DFT results

HfS2O6 (P-3m1) by r2SCAN+D3(BJ) → ΔHf -2.16 eV/atom
Mo3Pd (Pm-3n) by DFT (LDA) (remark: doubtful: it includes the strain energy of another functional's geometry) → ΔHf 0.06 eV/atom
TaSi6CGe6 (Cm) by SCAN (remark: doubtful: it includes the strain energy of another functional's geometry) → ΔHf 0.35 eV/atom
Cs3H2F (Immm) by DFT-PBEsol → ΔHf -1.02 eV/atom